Calculated properties

Task: estimate the DFT-HSE06 result for Sb$_{2}$O$_{5}$ (space group C2/c).
Answer: computed minimum vertical gap between the valence and conduction bands 2.43 eV

Task: estimate the r²SCAN+rVV10 result for MnSnS$_{2}$ (space group P$\bar{3}$m1).
Answer: density 4.76 g/cm³, energy above the convex hull of competing phases 158 meV atom⁻¹, cohesive energy 3.93 eV atom⁻¹ and density of states at the Fermi energy 0.01 per eV per atom